MgScIrSn (space group F-43m) by MS0 -> calculated minimum vertical band gap 0.933 eV